Ge3Si3N8 in Pm, ε_[001] = +1%, uniaxial | DFT (PBE) | strain energy E_s 0.861 meV/atom | σ (uniaxial, tension positive) 2.496 GPa
Fe3CoB4 in Pm, -0.75% biaxial strain in the (001) plane | PET-OMat-S (machine-learned potential) | strain energy E_s 1.230 meV/atom | average in-plane stress (tensile positive) -3.336 GPa
NiCoSi2 in Pmn2_1, +2% equibiaxial strain in (100), other strain components zero | DFT (PBE) (remark: doubtful) | strain energy E_s 11.42 meV/atom
SnZr2HfS8 in C2/m, (001) in-plane biaxial strain of +3% | DFT (PBE) | strain energy E_s 10.90 meV/atom | average in-plane stress (tensile positive) 2.528 GPa
beta-GaS in P6_3/mmc, (0001) in-plane biaxial strain of -1.5% | r²SCAN+D3(BJ) | strain energy E_s 4.733 meV/atom | average in-plane stress (tensile positive) -2.406 GPa
TaNbP2 in Imm2, +3% shear strain between [010] and [100] | DFT (PBE) | strain energy E_s 8.513 meV/atom | tangential stress 5.694 GPa
LuF3 in P-3m1, ε_[0001] = -3.6%, uniaxial | DFT (PBE) | strain energy E_s 20.00 meV/atom | σ (uniaxial, tension positive) -13.10 GPa
galena (PbS), +2.4% strain along the [001] axis, no transverse cell relaxation | PET-MAD-S 1.6 (machine-learned potential) | strain energy E_s 5.627 meV/atom | σ (uniaxial, tension positive) 2.693 GPa
Ag3Li2 in I4/mmm, (001) in-plane biaxial strain of +0.8% | DFT (PBEsol) | strain energy E_s 0.292 meV/atom | average in-plane stress (tensile positive) 0.482 GPa
Al4As3PO16 in I-4, ε_[001] = +1.5%, uniaxial | DFT (PBE) | strain energy E_s 0.382 meV/atom | σ (uniaxial, tension positive) 0.637 GPa
AlAuRu3B7 in Pm, (001) in-plane biaxial strain of -2% | DFT (PBEsol) (remark: doubtful) | strain energy E_s 7.021 meV/atom
SnGeSe4 in P2_1/c, ε_[010] = +1.6%, uniaxial | PET-OMat-S (machine-learned potential) | strain energy E_s 0.716 meV/atom | σ (uniaxial, tension positive) 0.531 GPa
wurtzite CuCl in P6_3mc, ε_[1-100] = -2%, uniaxial | DFT (PBE) | strain energy E_s 0.842 meV/atom | σ (uniaxial, tension positive) -0.576 GPa
GeSi5 in C2/m, ε_[001] = -0.5%, uniaxial | GFN1-xTB (tight binding) | strain energy E_s 0.261 meV/atom | σ (uniaxial, tension positive) -0.746 GPa
Al2Ta5C3 in R-3m, (0001) in-plane biaxial strain of +1% | MACE-MPA-0 (machine-learned potential) | strain energy E_s 3.795 meV/atom | average in-plane stress (tensile positive) 4.393 GPa
Cu3Ag3N2 in P-4m2, ε_[110] = -0.75%, uniaxial | PET-OMat-S (machine-learned potential) | strain energy E_s 0.117 meV/atom | σ (uniaxial, tension positive) -0.300 GPa